Simulation summary

Within r2SCAN, OsPdP (space group F-43m, No. 216) (remark: without LO-TO splitting) is found to have a highest zone-center phonon frequency of 333 cm⁻¹. NbGa (space group Cmcm, No. 63) was studied in LDA (remark: without LO-TO splitting), where its highest zone-center phonon frequency equals 309 cm⁻¹.